Relaxed structures from a DFT study of the gas-phase protolysis Ir(hfac)(CO)2 + HCl → IrCl(CO)2 + Hhfac; Hhfac: hexafluoroacetylacetone (enol), hfac: hexafluoroacetylacetonate

They can include metastable forms and fragments. Learned potentials proposed many of the starting structures.

The products' complex (7 C, 1 Cl, 6 F, 2 H, 1 Ir and 4 O atoms, singlet), relaxed in ωB97X-D3(BJ):
21
pbc="F F F"
Ir 0.428 -2.385 1.335
C 1.146 -1.756 2.927
O 1.592 -1.391 3.915
C 0.611 -4.105 1.938
O 0.716 -5.184 2.296
O 0.11 -0.509 0.404
C 0.208 0.724 0.376
C -0.23 1.495 -0.736
H -0.135 2.578 -0.718
C -0.775 0.894 -1.846
O -0.984 -0.361 -2.098
C -1.24 1.755 -3.035
F -2.541 1.549 -3.265
F -1.054 3.06 -2.801
F -0.552 1.423 -4.133
C 0.832 1.43 1.604
F 2.08 0.982 1.791
F 0.875 2.758 1.451
F 0.108 1.151 2.695
Cl -0.483 -3.089 -0.7
H -0.711 -1.018 -1.399
